First-principles data

compound; symmetry; case; method; remark; result
rock salt CdO; -; lutetium on the cadmium site (Lu_Cd), 6.25% Lu; r²SCAN; -; N(E) within ~0.4 eV of EF 0.038 states/eV per atom
Pb3Sn3SSe5; P3m1; neutral Sn vacancy (site 2 of 3), 36-atom cell; HSE06; -; computed largest Eg near the Fermi energy 0.374 eV
K1 S4 Si1 Y1; P2_1, #4; hafnium on the yttrium site (Hf_Y), 1 in 4; LDA; -; "total spin moment per cell 0.995 μB; largest atomic spin magnetic moment 0.428 μB"
magnesium zinc oxide Mg5ZnO6; R32, #155; nitrogen on the oxygen site (N_O) (site 1 of 3), 1 in 24; HSEsol; doubtful; computed largest Eg near the Fermi energy 2.291 eV
sodium titanium selenide NaTi5Se8; C2/m, #12; neutral interstitial sodium (Na_i), 28-atom cell; MS0; -; N(E) within ~0.4 eV of EF 0.594 states/eV per atom
Fe2Al; I41/amd; (001) surface, 5.6 Å film; MEAM (force field); -; γ_surf 1.85 J m⁻²
calcium palladium germanide CaPd4Ge2; P4_2/mnm, #136; (001)-oriented surface, 3.9 Å film; PET-OMat-S (machine-learned potential); -; γ_surf 1.12 J m⁻²
Hf1 Se4 Te1; -; sulfur on the selenium site (S_Se) (next to 2 Hf and 1 Te) in a sheet, 1 in 24; HISS; -; ionization energy 6.19 eV